Calculated properties

Q: What does r2SCAN meta-GGA give for the La-Co-Sn compound La2CoSn4 [P-1, triclinic]?
A: The magnetization M is 0.00 μB/atom.

Q: What does HSE06 hybrid DFT give for Cs3Cu3Sb2 (cesium copper antimonide) [R-3m, rhombohedral]?
A: The magnetization M is 0.00 μB/atom.

Q: What does r2SCAN meta-GGA give for PbCuO3 (lead copper oxide) [Cc, monoclinic]?
A: The magnetization M is 0.00 μB/atom.

Task: estimate the DFT (PBE) result for η-Fe2C.
Answer: magnetization M 1.07 μB/atom
Measurements on Fe2C (ε) find a saturation moment per atom of 1.15 μB.

Q: What does DFT (PBE) give for LiZr5Sn3 [P63/mcm]?
A: The magnetization M is 0.00 μB/atom.

Q: What does r2SCAN meta-GGA give for YFe2N2 [P-3m1]?
A: The magnetization M is 1.40 μB/atom.

Q: What does r2SCAN+U give for MgNiO3 (magnesium nickel oxide) [R-3, rhombohedral]?
A: The magnetization M is 0.00 μB/atom.

Q: What does r2SCAN meta-GGA give for the Zr-Mo-Zn compound ZrMoZn [Imma, orthorhombic]?
A: The magnetization M is 0.00 μB/atom.

Q: What does r2SCAN+rVV10 give for AgF2 (silver fluoride) [Immm, orthorhombic]?
A: The magnetization M is 0.00 μB/atom.

Task: estimate the HSEsol result for Sr3SbCl3 [Pm-3m, cubic].
Answer: magnetization M 0.00 μB/atom

Q: What does r2SCAN+U give for CsFeUO5 (cesium iron uranium oxide) [P-3m1, trigonal]?
A: The magnetization M is 0.00 μB/atom.

Task: estimate the HSE06 hybrid DFT result for Sc2(BO3)F3 [P321].
Answer: magnetization M 0.00 μB/atom

Task: estimate the r2SCAN+U result for Cd2Ni3F15 [R3].
Answer: magnetization M 0.15 μB/atom

Q: What does r2SCAN meta-GGA give for the Fe-Co-Rh compound Fe4CoRh3 [Im-3m, cubic]?
A: The magnetization M is 2.25 μB/atom.

Q: What does r2SCAN+rVV10 give for NaAgAl2Te4 (sodium silver aluminum telluride) [I-4, tetragonal]?
A: The magnetization M is 0.00 μB/atom.

Task: estimate the r2SCAN+rVV10 result for Y4NiMn3O12 [P-1].
Answer: magnetization M 0.65 μB/atom

Q: What does r2SCAN meta-GGA give for Fe3CuN (iron copper nitride) [Pm-3m, cubic]?
A: The magnetization M is 1.60 μB/atom.

Task: estimate the PBE+U result for CaCoF4 (calcium cobalt fluoride) [P2/c, monoclinic].
Answer: magnetization M 0.00 μB/atom

Q: What does DFT (PBE) give for PrZr3F15 (praseodymium zirconium fluoride) [R3m, rhombohedral] (remark: 4f moments left out)?
A: The magnetization M is 0.00 μB/atom.

Q: What does r2SCAN meta-GGA give for the Ti-Tc-Al compound Ti2TcAl [P4/mmm, tetragonal]?
A: The magnetization M is 0.00 μB/atom.

Q: What does r2SCAN+U give for K3W2Cl9 (potassium tungsten chloride) [R3, rhombohedral]?
A: The magnetization M is 0.43 μB/atom.

Task: estimate the r2SCAN+rVV10 result for KBaMgF5 (potassium barium magnesium fluoride) [P4/nmm, tetragonal].
Answer: magnetization M 0.00 μB/atom

Q: What does r2SCAN meta-GGA give for K2SrCdSb2 (potassium strontium cadmium antimonide) [Pmc21, orthorhombic]?
A: The magnetization M is 0.00 μB/atom.

Task: estimate the DFT (PBE) result for EuIr3Si2 (europium iridium silicide) [Imma, orthorhombic].
Answer: magnetization M 1.10 μB/atom